DFT results

compound, space group, functional, result
Pt-Al-Ga compound PtAl4Ga, P4/mmm, MACE-MPA-0 (machine-learned potential), elastic tensor component C44 54.93 GPa; Poisson's ratio (Voigt–Reuss–Hill average) 0.300; longitudinal sound speed in the polycrystalline material 5.098 km s⁻¹; S-wave velocity of the polycrystalline material 2.724 km s⁻¹; θD^el 346.4 K
Sr3BaSb2O, I4mm, SevenNet-l3i5 (machine-learned potential), elastic tensor component C44 13.87 GPa; Poisson's ratio (Voigt–Reuss–Hill average) 0.295; longitudinal sound speed in the polycrystalline material 3.393 km s⁻¹; S-wave velocity of the polycrystalline material 1.830 km s⁻¹; θD^el 190.7 K
Pt-Ag compound Pt4Ag5, I4/mmm, SevenNet-l3i5 (machine-learned potential), elastic tensor component C44 48.92 GPa; highest Gamma-point phonon wavenumber of the calculated cell 155.5 cm-1; Poisson's ratio (Voigt–Reuss–Hill average) 0.408; longitudinal sound speed in the polycrystalline material 3.602 km s⁻¹; S-wave velocity of the polycrystalline material 1.420 km s⁻¹; θD^el 186.9 K
barium strontium oxide BaSrO2, P4/mmm, PBEsol+D3, elastic tensor component C44 42.70 GPa; Poisson's ratio (Voigt–Reuss–Hill average) 0.260; longitudinal sound speed in the polycrystalline material 5.180 km s⁻¹; S-wave velocity of the polycrystalline material 2.952 km s⁻¹; θD^el 367.8 K
SnGeSe4, P-42c, PET-OMAD-S (machine-learned potential), elastic tensor component C44 18.43 GPa; Poisson's ratio (Voigt–Reuss–Hill average) 0.300; longitudinal sound speed in the polycrystalline material 2.686 km s⁻¹; S-wave velocity of the polycrystalline material 1.436 km s⁻¹; θD^el 157.3 K
SrAu2P, I-4m2, SevenNet-0 (machine-learned potential), elastic tensor component C44 6.38 GPa; Poisson's ratio (Voigt–Reuss–Hill average) 0.425
La5Ag3, P4/mmm, MACE-MPA-0 (machine-learned potential), elastic tensor component C44 19.91 GPa; Poisson's ratio (Voigt–Reuss–Hill average) 0.301; longitudinal sound speed in the polycrystalline material 2.819 km s⁻¹; S-wave velocity of the polycrystalline material 1.504 km s⁻¹; θD^el 160.7 K
titanium vanadium carbide TiVC, I4_1md, PET-OMat-S (machine-learned potential), elastic tensor component C44 119.0 GPa; Poisson's ratio (Voigt–Reuss–Hill average) 0.290; longitudinal sound speed in the polycrystalline material 7.216 km s⁻¹; S-wave velocity of the polycrystalline material 3.925 km s⁻¹; θD^el 567.8 K
Mn-Fe-Pd-Ni compound Mn3Fe2Pd2Ni3, P4mm, PET-OMat-S (machine-learned potential), elastic tensor component C44 96.02 GPa; Poisson's ratio (Voigt–Reuss–Hill average) 0.324
Pd-Au compound Pd2Au7, P-31m, PET-OMAD-S (machine-learned potential), elastic tensor component C44 28.45 GPa; Poisson's ratio (Voigt–Reuss–Hill average) 0.415; longitudinal sound speed in the polycrystalline material 3.440 km s⁻¹; S-wave velocity of the polycrystalline material 1.310 km s⁻¹; θD^el 174.3 K
Rh-Pt compound Rh8Pt, I4/mmm, SevenNet-0 (machine-learned potential), elastic tensor component C44 95.11 GPa; Poisson's ratio (Voigt–Reuss–Hill average) 0.387; longitudinal sound speed in the polycrystalline material 5.181 km s⁻¹; S-wave velocity of the polycrystalline material 2.227 km s⁻¹; θD^el 307.9 K
Co-Cu compound Co3Cu2, R-3m, MACE-MPA-0 (machine-learned potential), elastic tensor component C44 69.41 GPa; Poisson's ratio (Voigt–Reuss–Hill average) 0.295; longitudinal sound speed in the polycrystalline material 5.695 km s⁻¹; S-wave velocity of the polycrystalline material 3.070 km s⁻¹; θD^el 454.1 K